DFT results

Cr impurity in WC in P-6m2 (Δμi ≤ 0 and vacancy E_f ≥ 0 as the only bounds on the rich limits, no limits from other compounds) was studied in RPBE on r2SCAN geometries (remark: the same calculation in r2SCAN missed its lab check), where its equilibrium Ea for W-vacancy-assisted diffusion from the ground-state site, W-rich equals 9.67 eV and its activation energy for W-vacancy-mediated diffusion at equilibrium under C-rich conditions, referenced to the most stable site equals 9.27 eV.